Computed values

crystal & space group & case & theory & remark & result \\
\hline
monoclinic ZrO2 & P21/c & Mg on Zr's site next to N on O's site & HSE06 & Mg_Zr–N_O(+5) has rearranged away from the named sites; Mg_Zr–N_O(+5) may not be converged & μ_spin(q = +5) 0 μ_B \\
Fe2Y2Ba4O11 & Pmc21 & (010) slab, outermost layer O, subsurface 2 O, from the bulk band edges & r2SCAN+U & - & electron affinity 4.2 eV \\
B20 RuGe & P213 & neutral Ge vacancy, Ge-rich & r2SCAN & ends as Ru on Ge's site beside a vacancy of Ru & E_f (unrelaxed) 2.85 eV; net magnetic moment change Δμ 2 μ_B \\
Rh5Y & P6/mmm & (10-10) slab, outermost layer YRh, subsurface Rh & r2SCAN & - & vacuum work function 3.3 eV \\